Calculated properties

1. CO_S defect in free-standing single-layer 2H-MoS2: dielectric-dependent range-separated hybrid r2SCAN (remark: such values missed their lab check) charge-state transition level (1−/2−) referenced to the VBM 2.93 eV, charge-state transition level (1−/2−) under the CBM -0.18 eV, Fermi-level position of the -1/-2 charge-state transition, with the vacuum level as zero -3.73 eV
2. one W atom on unsupported 1H-MoS2 monolayer with three S columns removed around a single ring: rev-vdW-DF2 on r2SCAN+rVV10 geometries (remark: the same calculation in r2SCAN+rVV10 missed its lab check; may not be converged) relative energy of the permeation transition state (reference: isolated atom) -5.79 eV, energy relative to an adatom on the pristine sheet at the transition state for passing through -3.66 eV
3. the reaction Ru(C6H6)(chd)* → Ru(cyclo[CH2CHCHCHCHCH])(C6H6)* + H* on Ru(0001) precovered with 1.3 chd per nm², 1.59 nm² cell, chd: 1,3-cyclohexadiene: RPBE//rev-vdW-DF2 (remark: the search may have missed a lower arrangement of the layer; any barrier to entering the layer is left out) energy of the activated complex relative to the reactant in the gas phase 1.45 eV
4. cubic gallium arsenide, B_Ga–V_Ga center, charge -3, Cs symmetry, local vibrational mode: the 2nd highest of 3: HSE06 at r2SCAN's lattice harmonic wavenumber for a supercell of 64 lattice sites with single-k-point sampling 492 cm⁻¹
5. Si dangling bond (three O back bonds) near the SiO2/Si(001) interface (model 2), 2.6 Å into the amorphous SiO2 from interface 1, total charge 0, reaction: among the atoms of Si• + HCl, a step that breaks H-Cl and Si-H and forms Si-H and Si-Cl: r2SCAN+rVV10 (remark: one path at one site in one model; a more direct path may be much lower; not checked against measurements) transition-state energy relative to the isolated neutral dangling bond and gas-phase HCl 0.38 eV
6. AlN (aluminum nitride) (No. 186), wurtzite phase, under uniaxial tensile stress in the [10-10] direction: DFT-r2SCAN ε_trans along [-12-10] at ε_axial = +15% -1.7 %, ε_trans along [-12-10] at ε_axial = +15.6% -1.4 %
7. a-Si3N4 (4.3 NH2/nm², 4.3 NH/nm²) vs. a-SiO2 (4.1 OH/nm²), initial uptake of dicarbonyl(methylcyclopentadienyl)(nitrosyl)molybdenum with no inhibitor, precursor pressure of 10 Pa: transition-state theory on rev-vdW-DF2//r2SCAN+rVV10 (no better than guessing on published processes) (remark: this method missed its lab check on sticking probabilities; first steps on ideal surfaces, not a film's selectivity; one patch of a glass that a learned potential made; the slab has a lower form; this approach missed its lab check on selectivity) decadic logarithm of the uptake rate ratio r(Si3N4)/r(SiO2) at 150 °C 2.5, decadic logarithm of the uptake rate ratio r(Si3N4)/r(SiO2) at 250 °C 1.9, decadic logarithm of the uptake rate ratio r(Si3N4)/r(SiO2) at 350 °C 1.5
8. Zn(C2H5)2 + HN(CH3)2 → Zn(N(CH3)2)(C2H5) + C2H6 (protonolysis, gas phase): PBE0-D3(BJ)//ωB97X-D3(BJ) (remark: the same calculation in ωB97M-V missed its lab check on activation energies) ΔH‡(298 K) relative to separated reactants on the singlet surface 79.3 kJ/mol
9. H-covered 3C-SiC(001)-2×1, band of the bend of SiH bonded to two C and Si (the higher in wavenumber of 2 such; one mode per cell) at the reacting site after the step CH3(g) + H* → CH4(g) (at a surface Si atom), 1.5 nm² surface cell: rev-vdW-DF2 (remark: not checked against measurements; the product may have lower forms; less sure, as it couples to atoms that were held) infrared intensity per cell for polarization perpendicular to the surface 0.0 km/mol
10. dissociation of adsorbed SiCl3 into adsorbed SiCl2 and Cl on Ir(111): optB88-vdW//rev-vdW-DF2 (remark: the same calculation in rev-vdW-DF2 missed its lab check) E_TS − E_IS, with the adsorbed reactant as initial state 0.44 eV
11. OH-covered SiO2 (0001) surface (α-quartz model) with 9.7 silanediol-type hydroxyls per nm², counted as OH, etch step (*O)2Si(OH)2 + HF(g) → (*O)2SiF(OH) + H2O(g) (HF replacing OH), 1.44 nm² supercell: r2SCAN+rVV10 length of the Si–F bond formed in the reaction, in the product geometry 1.58 Å
12. the reaction Al(N(CH3)2)Br* → Al(N(CH3)2)* + Br* on Al-terminated γ-TiAl(110): optB88-vdW//rev-vdW-DF2 (remark: this method puts whole depositions too far uphill) reaction energy with each species adsorbed separately 0.80 eV